At the HSE06 on r2SCAN geometries level, the metal atom (of those within 4 Å) whose 1s level changes most at interstitial H (charge +1) in amorphous multicomponent oxide with In, Ga and Zn cations in a mole ratio of 2:1:1 (remark: such values missed their lab check; a learned potential made the glass) shows a size of the quadrupole coupling C_Q of ⁷¹Ga (mean over 4 sites where that is Ga) of 21.6 MHz, a size of the quadrupole coupling C_Q of ⁷¹Ga (lowest of 4 sites where that is Ga) of 16.7 MHz, a size of the quadrupole coupling C_Q of ⁷¹Ga (highest of 4 sites where that is Ga) of 26.1 MHz and a scatter (1σ) of the size of the quadrupole coupling C_Q of ⁷¹Ga (over 4 sites where that is Ga) of 3.9 MHz.
At the transition-state theory on rev-vdW-DF2//r2SCAN+rVV10 level, the reaction O-H* + Hf(NO3)4 → O-Hf(NO3)3* + HNO3 on m-ZrO2(-111) hydroxylated with 4.5 bridging OH nm⁻² (1.33 nm² surface unit cell, gas-phase pressure of 10 Pa) (remark: not checked against measurements) shows a Arrhenius activation energy of desorption of the gaseous product (250 °C) of 0.76 eV and a log10 of the rate constant of desorption of the gaseous product in s⁻¹ (250 °C) of 11.1.
At the rev-vdW-DF2 level, the dissociation of adsorbed CHCHC into adsorbed CHC and adsorbed CH on the Ru/Si-terminated (110) surface of CsCl-type RuSi (remark: this method missed its lab check) shows an activation barrier from the adsorbed reactant of 1.49 eV.
According to HSE06 on r2SCAN+rVV10 geometries, antipolar Hf0.5Zr0.5O2, orthorhombic, SG 61 (Pbca) (polar-phase (001) in-plane lattice, ε∥ = -1%, this phase in its lowest-energy epitaxial orientation, single quasirandom Hf16Zr16O64 supercell) (remark: not checked against measurements) has an energy relative to the polar Pca21 film of -17.7 meV per formula unit.
According to rev-vdW-DF2, the OH/NiSi(010) adlayer (Ni/Si-terminated substrate, axes b < a < c) (lateral cell area: 1.16 nm²) (remark: not checked against measurements; the surface itself rearranges; may be far too high, as forms that rebuild the surface were set aside) has a mean formation energy per adsorbate (13.9 per nm², against H2O(g) and H2(g)) of -0.85 eV.
According to ωB97M-V//ωB97X-D3(BJ), the gas-phase reaction Hf(CH3O)(MeCp)2(CH3) + cyclo[NHSiH2NHSiH2] → Hf(cyclo[NSiH2NHSiH2])(CH3O)(MeCp)(CH3) + MeCpH (second reactant: a molecular model of a silazane ring of two Si; surface modeled: silicon nitride; MeCpH: 1-methylcyclopentadiene) (remark: not checked against measurements; a structure keeps a stray imaginary mode) has a reaction enthalpy at 298 K of 41.7 kJ/mol, a Gibbs energy of reaction at 100 °C and 1 bar of 27.6 kJ/mol, a Gibbs energy of reaction at 200 °C and 1 bar of 25.1 kJ/mol, a Gibbs energy of reaction at 300 °C and 1 bar of 22.8 kJ/mol and a Gibbs energy of reaction at 400 °C and 1 bar of 20.7 kJ/mol.
According to PBEsol + Landauer transport, Si substituting for Ru at the Σ5 (310)[001] symmetric tilt grain boundary in CsCl-type RuAl (1.18 solute atoms per nm²) (remark: the same calculation in r2SCAN missed its lab check on pure metals' clean boundaries; may not be converged) has a specific resistance added to the clean boundary's of -0.050 fΩ m², a specific resistance of 2.20 fΩ m², a mean electron reflection probability of 74.2 % and a Landauer conductance per area of 0.3382 ×10¹⁵ S/m².
At the r2SCAN-D4//ωB97X-D3(BJ) level, gaseous FeCpEt(CO) (name: carbonyl(cyclopentadienyl)(ethyl)iron) (remark: not checked against measurements; the double hybrid and the other functionals disagree; a ground state's spin is unsure) shows an adiabatic electron affinity (the anion is rearranged) of 1.05 eV.